First-principles data

[VF3(H2O)3]+ in water, octahedral, one unpaired electron by B3LYP-D4/C-PCM with no outer waters → shortest bond length from V to F 1.758 Å, longest bond length from V to F 1.780 Å, shortest bond length from V to water 2.012 Å, longest bond length from V to water 2.110 Å
[VOF3(H2O)2](aq), dist. oct., spin mult. 1 by B3LYP-D4/C-PCM with no outer waters → shortest bond length from V to F 1.771 Å, longest bond length from V to F 1.792 Å, bond length from V to oxo 1.565 Å, shortest bond length from V to water 2.130 Å, longest bond length from V to water 2.369 Å